With DFT (PBEsol), we obtain for Cu3TaAs2I2 (Cmm2) (+0.75% biaxial strain in the (010) plane) an a of 8.131 Å, a lattice parameter b of 8.111 Å, a c-axis lattice parameter of 5.843 Å, a crystal density of 6.681 g/cc, an average distance from each atom to its closest neighbor of 2.455 Å and a shortest Cu–neighbor distance in the first coordination shell of 2.383 Å.